First-principles data

beta-Ga2O3 [C2/m], In on Ga's site next to interstitial Ga, charge +1, on the Ga site with 6 O at 1.94 to 2.07 Å, atom: Ga with 4 O at 1.86 to 2.13 Å and 1 Ga at 2.26 Å, part of the defect
functional: PBEsol ΔSCF on r2SCAN geometries
remark: such values missed their lab check, which had only other elements
Ga 2p core-level shift with respect to the site-averaged pristine bulk value: -0.20 eV

the reaction Ta(N(CH3)2)5* → Ta(N(CH3)2)4* + N(CH3)2* on Al-terminated Al3Ta(110)
functional: harmonic transition-state theory on r2SCAN+rVV10//rev-vdW-DF2
remark: the same calculation in rev-vdW-DF2 missed its lab check on barriers
log10(k1/s⁻¹), forward step, T = 200 °C: 5.4
log10(k1/s⁻¹), forward step, T = 300 °C: 6.0
log10(k1/s⁻¹), forward step, T = 400 °C: 6.4
log10 of the reverse rate constant in s⁻¹ at 300 °C, per site at unit coverages: -8.0
log10 of the reactive uptake coefficient per gas-surface collision at T = 300 °C: -5.2